Calculated properties

formula	symmetry	case	method	remark	result
MgGeZn2O4	No. 25	on the lattice of MgSnZn2O4	hybrid DFT (HSE06)	-	calculated lowest direct bandgap 3.348 eV
HgZn3SeTe3	No. 156	-	hybrid DFT (HSE06)	-	calculated lowest direct bandgap 0.702 eV; harmonic average of the effective mass of holes over crystal directions 0.236 mₑ
InAl4Sb5	Imm2	-	r2SCAN+D3(BJ)	-	calculated lowest direct bandgap 1.417 eV
In2SnF4	No. 139	on the lattice of In2PbF4	HSEsol+SOC	-	calculated lowest direct bandgap 2.843 eV
Zn7Se4S2Te	No. 8	+3.6% shear strain between [001] and [010]	hybrid DFT (HSE06)	-	calculated lowest direct bandgap 1.851 eV; strain energy 3.737 meV/atom; shear stress σs 1.449 GPa
Mg2Hg2SSe3	No. 156	on the lattice of Cd2Hg2SSe3	DFT (r2SCAN)	-	calculated lowest direct bandgap 0.469 eV
ZnAgAsO4	Cmcm	-	MS-B86bl	-	calculated lowest direct bandgap 1.552 eV
In4SeS3	No. 8	+1% biaxial strain in the (100) plane	rVV10	doubtful: the gap is so narrow that the bands may be crossed or inverted	calculated lowest direct bandgap 0.108 eV